compound & space group & case & theory & remark & result \\
\hline
auricupride (AuCu3) & - & Sc at the Au position (ScAu), substituted fraction x = 1/8 & DFT-PBEsol & - & density of states within about 0.4 eV of the Fermi level 0.314 states/eV per atom \\
rhombohedral Cr2 Hf1 N5 Nb2 & R3m, rhombohedral & - & vdW-DF-cx & doubtful: the cells may differ in a second way, such as a distortion that only some of them made, so their differences needn't come from the stated change & density of states within about 0.4 eV of the Fermi level 0.450 states/eV per atom; spin polarisation near the Fermi level 11.91 % \\
rhombohedral Ca3 N8 Nb3 Ta1 & R-3m, rhombohedral & neutral Ta-on-Nb antisite (TaNb), 30-site supercell & r2SCAN+SOC & - & density of states within about 0.4 eV of the Fermi level 0.240 states/eV per atom \\
cubic Ir1 Pt1 Si1 & F-43m, cubic & Bi at the Si position (BiSi), substituted fraction x = 1/8 & hybrid DFT (HSE06) & - & density of states within about 0.4 eV of the Fermi level 0.256 states/eV per atom \\
monoclinic Cu1 Ga3 Ti3 & C2/m, monoclinic & - & DFT-PBEsol & - & density of states within about 0.4 eV of the Fermi level 0.723 states/eV per atom \\
monoclinic Au3 Ga1 In1 Sn1 & P21/m, monoclinic & neutral Au monovacancy (VAu) (next to 3 Au, 3 Ga, 3 In and 1 Sn), 24-site supercell & DFT-PBEsol & - & density of states within about 0.4 eV of the Fermi level 0.346 states/eV per atom \\
monoclinic Ga4 Ni1 Sc1 & P21/m, monoclinic & In at the Ga position (InGa) (2-fold site), substituted fraction x = 1/16 & GAM & - & density of states within about 0.4 eV of the Fermi level 0.327 states/eV per atom \\
triclinic Ag7 Au3 & P-1, triclinic & Ni at the Au position (NiAu) (next to 10 Ag and 2 Au), substituted fraction x = 1/9 & DFT (r2SCAN) & - & density of states within about 0.4 eV of the Fermi level 0.278 states/eV per atom \\
triclinic ordered Zr0.5Ti0.5TaSnTe6 & P1, triclinic & - & MVS & - & density of states within about 0.4 eV of the Fermi level 0.359 states/eV per atom \\
triclinic Ca5 Li1 & P-1, triclinic & - & vdW-DF-cx & doubtful & density of states within about 0.4 eV of the Fermi level 1.108 states/eV per atom \\
rhombohedral Mg4 N8 Ta3 Ti1 & R-3m, rhombohedral & neutral Mg monovacancy (VMg) (site 2 of 2), 32-site supercell & r2SCAN+SOC & - & density of states within about 0.4 eV of the Fermi level 0.254 states/eV per atom \\
cubic In7 Pd3 & Im-3m, cubic & - & DFT (r2SCAN) & - & density of states within about 0.4 eV of the Fermi level 0.239 states/eV per atom \\
cubic Ag1 Cu4 Ti1 & F-43m, cubic & - & vdW-DF-cx & - & density of states within about 0.4 eV of the Fermi level 0.598 states/eV per atom \\
monoclinic As2 Pd1 Y1 & C2/m, monoclinic & Au at the Pd position (AuPd), substituted fraction x = 1/8 & hybrid DFT (HSE06) & doubtful: the cells may differ in a second way, such as a distortion that only some of them made, so their differences needn't come from the stated change & density of states within about 0.4 eV of the Fermi level 0.423 states/eV per atom \\
CaW2B6 & Immm & Cl substituting for B (8-fold site), 1 in 18 & hybrid DFT (HSE06) & - & density of states within about 0.4 eV of the Fermi level 0.209 states/eV per atom \\
rhombohedral C5 Ti2 V1 Zr2 & R-3m, rhombohedral & - & LAK & - & density of states within about 0.4 eV of the Fermi level 0.230 states/eV per atom \\
hexagonal ordered Ta0.5Nb0.5C & P-6m2, hexagonal & Si at the C position (SiC) (next to 3 Nb and 2 Ta), substituted fraction x = 1/16 & DFT-PBEsol & doubtful & density of states within about 0.4 eV of the Fermi level 0.383 states/eV per atom \\
trigonal Ag1 Ga1 Sc1 & P31m, trigonal & - & DFT-PBEsol & - & density of states within about 0.4 eV of the Fermi level 0.494 states/eV per atom \\
L12 TiPd3 & Pm-3m & Cd substituting for Pd, 1 in 24 & DFT-PBEsol & - & density of states within about 0.4 eV of the Fermi level 1.123 states/eV per atom \\
orthorhombic Ge3 S1 Se2 & Amm2, orthorhombic & - & OFR2 & - & density of states within about 0.4 eV of the Fermi level 0.095 states/eV per atom \\
PtCoO2 delafossite & - & Mo at the Co position (MoCo), substituted fraction x = 1/7 & DFT (r2SCAN) & - & density of states within about 0.4 eV of the Fermi level 0.243 states/eV per atom; spin polarisation near the Fermi level 34.01 %; net spin moment of the cell 2.951 μB \\
tetragonal Al2 Fe1 Mg1 Rh4 & P4/mmm, tetragonal & Zn at the Al position (ZnAl) (site 1 of 2), substituted fraction x = 1/8 & DFT (r2SCAN) & - & density of states within about 0.4 eV of the Fermi level 0.254 states/eV per atom; spin polarisation near the Fermi level 5.80 %; net spin moment of the cell 17.76 μB; largest spin moment on one atom 3.436 μB \\
orthorhombic titanium monoboride & Pnma, orthorhombic & Br at the B position (BrB), substituted fraction x = 1/16 & r2SCAN-L & - & density of states within about 0.4 eV of the Fermi level 0.487 states/eV per atom \\
rhombohedral C1 La3 Pb1 & R-3m, rhombohedral & Bi at the Pb position (BiPb), substituted fraction x = 1/7 & hybrid DFT (HSE06) & - & density of states within about 0.4 eV of the Fermi level 0.452 states/eV per atom \\
tetragonal Nb4 Sn3 & I4/mmm, tetragonal & - & DFT-PBEsol & - & density of states within about 0.4 eV of the Fermi level 0.570 states/eV per atom \\
hexagonal La1 Pd1 Si1 & P63/mmc, hexagonal & Sn at the Si position (SnSi), substituted fraction x = 1/8 & DFT-PBEsol & - & density of states within about 0.4 eV of the Fermi level 0.794 states/eV per atom \\
trigonal diiron silicide & P-3m1, trigonal & Ru at the Fe position (RuFe) (next to 8 Fe), substituted fraction x = 1/24 & DFT (r2SCAN) & doubtful & density of states within about 0.4 eV of the Fermi level 0.435 states/eV per atom; spin polarisation near the Fermi level 25.51 %; net spin moment of the cell 24.12 μB; largest spin moment on one atom 2.818 μB \\
Mo2Ir5Pt & Amm2 & Nb substituting for Mo (site 2 of 2), 1 in 8 & GAM & - & density of states within about 0.4 eV of the Fermi level 0.759 states/eV per atom \\
orthorhombic Cu3 Pt1 Zn4 & Pmma, orthorhombic & - & r2SCAN+SOC & - & density of states within about 0.4 eV of the Fermi level 0.282 states/eV per atom \\
rhombohedral Pd4 Pt1 Se8 & R-3m, rhombohedral & - & r2SCAN+SOC & - & density of states within about 0.4 eV of the Fermi level 0.380 states/eV per atom \\
famatinite-type Cu3SbSe4 & - & Ag at the Sb position (AgSb), substituted fraction x = 1/4 & DFT (r2SCAN) & - & density of states within about 0.4 eV of the Fermi level 0.457 states/eV per atom \\
tetragonal B1 Rh4 Sc2 Zn2 & I4/mmm, tetragonal & - & BEEF-vdW & - & density of states within about 0.4 eV of the Fermi level 0.377 states/eV per atom \\